Simulation summary

Q: What does ωB97X-D3(BJ) give for gaseous ZrCp(NMe2)2⁺ (singlet, cation of: (cyclopentadienyl)bis(dimethylamido)zirconium)?
A: The shortest central atom–ligand distance d(Zr–C) is 2.449 Å, the longest center-to-ligand Zr–C distance is 2.511 Å, the shortest central atom–ligand distance d(Zr–N) is 1.973 Å, the longest center-to-ligand Zr–N distance is 2.008 Å, the min ∠(Cp–Zr–N) is 110 ° and the Cp-Zr-N angle (max.) is 120 °.

Q: What does PBE0-D3(BJ) give for gaseous Zr(MeCp)(OiPr)3?
A: The d_min(Zr-C), central atom to ligand is 2.530 Å, the longest Zr–C distance from central atom to ligand is 2.558 Å, the central-atom-to-ligand Zr-O distance is 1.933 Å, the intrinsic atomic orbital charge on the central Zr is 1.51 e and the atoms-in-molecules (AIM) charge of the central Zr atom is 2.50 e.

Q: What does ωB97X-D3(BJ) give for gaseous ZrEt⁺ (triplet, rearranged, cation of: ethylzirconium)?
A: The shortest Zr–C distance is 2.121 Å.

Q: What does ωB97X-D3(BJ) give for gaseous ZrCpMe2 (name: (cyclopentadienyl)dimethylzirconium)?
A: The shortest central atom–ligand distance d(Zr–C) is 2.247 Å, the longest center-to-ligand Zr–C distance is 2.529 Å, the angle subtended at Zr by two C atoms is 117 ° and the carbon–zirconium–cyclopentadienyl angle is 119 °.

Q: What does ωB97X-D3(BJ) give for gaseous ZrCp(NH2)3⁻ (doublet, anion of: triamido(cyclopentadienyl)zirconium) (remark: more diffuse functions might bind the anion more; the ion is at best metastable)?
A: The shortest central atom–ligand distance d(Zr–C) is 2.489 Å, the longest center-to-ligand Zr–C distance is 2.620 Å, the shortest central atom–ligand distance d(Zr–N) is 2.135 Å, the longest center-to-ligand Zr–N distance is 2.142 Å, the min ∠(Cp–Zr–N) is 108 ° and the Cp-Zr-N angle (max.) is 125 °.

Q: What does ωB97X-D3(BJ) give for gaseous ZrCpH3⁺ (doublet, rearranged, cation of: (cyclopentadienyl)trihydridozirconium)?
A: The shortest Zr–C distance is 2.379 Å and the shortest Zr–H distance is 1.814 Å.

Q: What does ωB97X-D3(BJ) give for gaseous Zr(MeCp)2(OMe)⁺ (singlet, cation of: methoxobis(methylcyclopentadienyl)zirconium)?
A: The shortest central atom–ligand distance d(Zr–C) is 2.460 Å, the longest center-to-ligand Zr–C distance is 2.491 Å, the Zr–O separation is 1.899 Å, the MeCp-Zr-MeCp angle is 134 degrees and the MeCp-Zr-O angle is 113 degrees.

Q: What does ωB97X-D3(BJ) give for gaseous ZrCp2Me2 (name: bis(cyclopentadienyl)dimethylzirconium)?
A: The shortest central atom–ligand distance d(Zr–C) is 2.262 Å, the longest center-to-ligand Zr–C distance is 2.527 Å, the angle subtended at Zr by two C atoms is 98 °, the carbon–zirconium–cyclopentadienyl angle is 105 ° and the Cp(centroid)–Zr–Cp(centroid) angle is 133 °.

Q: What does ωB97X-D3(BJ) give for gaseous Zr(vinyl)4⁺ (doublet, rearranged, cation of: tetravinylzirconium)?
A: The shortest Zr–C distance is 2.141 Å.